Calculated properties

Within WC, the (0001) surface of Ir (space group P63/mmc) (thickness t = 11.1 Å) (remark: doubtful: it includes the strain energy of another functional's geometry) is found to have a surface energy of 2.67 J/m².